Compound; Space group; System; Theory; Result
Sn3Ge2; R-3m; -; r²SCAN+rVV10; N(E) within ~0.2 eV of E_F 0.510 states/eV per atom
PdNiIn3; P3m1; +1.5% uniaxial strain along [11-20]; GGA-PBE; "N(E) within ~0.2 eV of E_F 0.310 states/eV per atom; elastic strain energy 1.332 meV per atom; stress along the uniaxial loading direction (positive for tension) 1.386 GPa"